At the ωB97X-D3(BJ) level, the transition state of the gas-phase protolysis Co(EtCp)2 + N2H4 → Co(NH2NH)(EtCp) + EtCpH (doublet path; EtCpH: 1-ethylcyclopentadiene) shows a Co-C distance (breaking bond) of 2.19 Å, a Co-C Mayer bond order (breaking bond) of 0.77, a H-N distance (breaking bond) of 1.61 Å, a H-N Mayer bond order (breaking bond) of 0.18, a Co-N distance (forming bond) of 1.89 Å and a Co-N Mayer bond order (forming bond) of 0.85.

According to ωB97X-D3(BJ), gaseous Co(CO)(NO)(NMe3) (name: carbonyl(nitrosyl)(trimethylamine)cobalt) has a Co-C distance (center to ligand) of 1.790 Å, a shortest Co-N distance (center to ligand) of 1.714 Å, a longest Co-N distance (center to ligand) of 2.096 Å, a smallest C-Co-N angle of 110 degrees, a largest C-Co-N angle of 122 degrees and a N-Co-N angle of 127 degrees.